Computed values

Task: estimate the PET-OMAD-S (machine-learned potential) result for Ba3Mg6Pt3Ag2Au (No. 42) (+3% equibiaxial strain in (010), other strain components zero).
Answer: energy relative to the unstrained structure 14.69 meV atom⁻¹ and mean biaxial stress (tension positive) 3.077 GPa

Task: estimate the r2SCAN result for Zr2NiGa3 (R-3m).
Answer: electronic DOS in a window of about ±0.2 eV centered on the Fermi energy 0.800 states/eV per atom

Q: What does PET-OMat-S (machine-learned potential) give for Sc5SnTe4 (I4/m)?
A: The bulk elastic modulus is 60 GPa.

Q: What does PBEsol give for CdCu4O5 (No. 139)?
A: The electronic DOS in a window of about ±0.2 eV centered on the Fermi energy is 0.581 states/eV per atom.

Task: estimate the vdW-DF3-opt2 result for BaPdO3 (P63/mmc).
Answer: min. optical phonon freq. at Γ (imag. as negative) -49.89 cm^-1

Task: estimate the LDA result for BaB2PbO6 (R-3).
Answer: electron band mass 0.86 mₑ

Q: What does MACE-MPA-0 (machine-learned potential) give for NbPt5Zn2 (No. 139) ((001) plane strained biaxially by -1%)?
A: The V/N is 15 Å³ per atom.

Task: estimate the AM05 result for In7GaP2As6 (Pmm2) (remark: doubtful: it includes the strain energy of another functional's geometry).
Answer: formation energy per atom -0.2 eV/atom

Task: estimate the PBEsol result for Sr2FeO3H (No. 71) (remark: doubtful).
Answer: V/N 12 Å³ per atom

Q: What does Stillinger-Weber (force field) give for Cd6HgS7 (R3m)?
A: The C44 is 35.68 GPa, the Poisson's ratio ν_H in the Hill approximation is 0.242, the longitudinal sound velocity v_l (polycrystalline) is 4.657 km/s, the transverse acoustic velocity v_T in polycrystalline form is 2.717 km/s and the elastic-constant Debye temperature T_D is 307.4 K.

Q: What does r2SCAN give for stannite Cu2ZnGeS4 (No. 121)?
A: The median ħω of optical transitions is 5.113 eV.

Task: estimate the optB88-vdW result for Ta7W (No. 12).
Answer: electronic DOS in a window of about ±0.2 eV centered on the Fermi energy 1.134 states/eV per atom